* Ru(Me-amd)2(CO)2 adsorbed on Ru(0001) precovered with 5.0 H per nm², 1.59 nm² cell, Me-amd: N,N'-dimethylacetamidinate: r²SCAN+rVV10//rev-vdW-DF2 (remark: the same calculation in rev-vdW-DF2 missed its lab check on clean surfaces; the search may have missed a lower arrangement of the layer) energy of adsorption (negative = exothermic) -5.32 eV, change in E_ads with respect to the pristine surface (positive = less strongly bound) 0.20 eV
* Al(CH₃)₂Cl adsorbed on Al-terminated Al₃Ti(110) precovered with 10.0 Cl per nm², 1.4 nm² cell: optB88-vdW//rev-vdW-DF2 (remark: the same calculation in rev-vdW-DF2 missed its lab check on clean surfaces; the surface itself rearranges; the layer rearranges into a lower form than its reference; an adsorbed state may be short-lived; may include a further rebuilding of the surface) energy of adsorption (negative = exothermic) 2.48 eV
* RuCl2(CO)3 adsorbed on Ru/Si-terminated CsCl-type RuSi(110) precovered with 6.2 CH3 per nm², 0.97 nm² cell: RPBE//rev-vdW-DF2 (remark: the same calculation in rev-vdW-DF2 missed its lab check on clean surfaces; the surface itself rearranges; the layer rearranges into a higher form than its reference, and a lower one may exist; an adsorbed state may be short-lived) energy of adsorption (negative = exothermic) 1.74 eV, change in E_ads with respect to the pristine surface (positive = less strongly bound) 2.91 eV
* SiHMe3 adsorbed on hydroxylated β-Ga2O3(010), with 5.8 terminal OH and 5.8 bridging OH per nm², coverage 0.73 per nm², intact: rev-vdW-DF2//r²SCAN+rVV10 (remark: not checked against measurements) adsorption energy, defined as E(adsorbate/surface) − E(surface) − E(free adsorbate) -0.51 eV
* EtSH adsorbed on fluorinated anatase TiO2(001), with 4.7 terminal F per nm², coverage 0.78 per nm², intact: rev-vdW-DF2//r²SCAN+rVV10 (remark: not checked against measurements; the real surface's reconstruction is left out) adsorption energy, defined as E(adsorbate/surface) − E(surface) − E(free adsorbate) -0.76 eV
* MoO₂I₂ adsorbed on I-precovered Mo(110) with 5.3 I atoms per nm², 1.12 nm² cell: r²SCAN+rVV10//rev-vdW-DF2 (remark: the same calculation in rev-vdW-DF2 missed its lab check on clean surfaces; the layer rearranges into a higher form than its reference, and a lower one may exist) energy of adsorption (negative = exothermic) -3.70 eV
* HN(CH3)2 adsorbed on Al-terminated Ni2Al3(10-11): RPBE//rev-vdW-DF2 (remark: the same calculation in rev-vdW-DF2 missed its lab check) energy of adsorption (negative = exothermic) -0.67 eV, formation energy referenced to gas-phase CH₄, NH₃ and H₂ 1.52 eV
* SiH2I2 adsorbed on Si-terminated MnP-type RhSi(011) (axes b < a < c) precovered with 4.4 PF3 per nm², 1.58 nm² cell: optB88-vdW//rev-vdW-DF2 (remark: the same calculation in rev-vdW-DF2 missed its lab check on clean surfaces) energy of adsorption (negative = exothermic) -0.53 eV
* AlMe2(OiPr) adsorbed on bare GaN(10-10), coverage 1.01 per nm², intact: ωB97M-V//r²SCAN+rVV10 (remark: not checked against measurements; counts from the monomer, though the vapour can be largely dimers; at best metastable, as a reacted form is lower in r2SCAN+rVV10) adsorption energy, defined as E(adsorbate/surface) − E(surface) − E(free adsorbate) -3.65 eV
* adsorbed Si₂H₆ on tetragonal MoSi₂(112) (Si termination, 8.1 Cl/nm² preadsorbed), 1.24 nm² cell: rev-vdW-DF2 (remark: this method missed its lab check on clean surfaces; the surface itself rearranges; the layer has a lower arrangement that the search missed; may include a further rebuilding of the surface) energy of adsorption (negative = exothermic) -0.37 eV, change in E_ads with respect to the pristine surface (positive = less strongly bound) 0.02 eV
* ZrCp(NMe2)3 adsorbed on Si(111), with one Cl on each top Si atom, coverage 0.87 per nm², intact: HSE06-D3//r²SCAN+rVV10 (remark: not checked against measurements; the gap nearly closes, so it's sensitive to the cell and method) adsorption energy, defined as E(adsorbate/surface) − E(surface) − E(free adsorbate) -0.66 eV
* Ir(MeCp)(chd) adsorbed on Ir(211) precovered with 5.5 H per nm², 1.82 nm² cell, chd: 1,3-cyclohexadiene: r²SCAN+rVV10//rev-vdW-DF2 (remark: the same calculation in rev-vdW-DF2 missed its lab check on clean surfaces; an adsorbate's ring lies on the surface, and has nearly left its metal) energy of adsorption (negative = exothermic) -4.19 eV
* WF₆ adsorbed on zb-ZnS(110) with one H₂S per top-layer Zn, 1/3 dissociated into SH and H, coverage 0.82 per nm², intact: rev-vdW-DF2//r²SCAN+rVV10 (remark: not checked against measurements) adsorption energy, defined as E(adsorbate/surface) − E(surface) − E(free adsorbate) -0.28 eV
* EtSH adsorbed on α-cristobalite SiO2(101) with 4.9 NH2 per nm², coverage 0.61 per nm², intact: ωB97M-V//r²SCAN+rVV10 (remark: not checked against measurements; the surface is metastable, as it has a lower form) adsorption energy, defined as E(adsorbate/surface) − E(surface) − E(free adsorbate) -0.55 eV
* SiMe2(NMe2)2 adsorbed on amorphous HfO2 with 6.7 F per nm², coverage 0.84 per nm², intact: ωB97M-V//r²SCAN+rVV10 (remark: not checked against measurements; one small patch, and a learned potential made the glass; the surface is metastable, as it has a lower form) adsorption energy, defined as E(adsorbate/surface) − E(surface) − E(free adsorbate) -2.14 eV
* adsorbed SiH₂Cl₂ on the silicon-terminated (111) surface of CoSi₂ already bearing 1.8 PF₃ per square nanometer, 1.12 nm² cell: rev-vdW-DF2 (remark: this method missed its lab check on clean surfaces) energy of adsorption (negative = exothermic) -0.43 eV, change in E_ads with respect to the pristine surface (positive = less strongly bound) -0.07 eV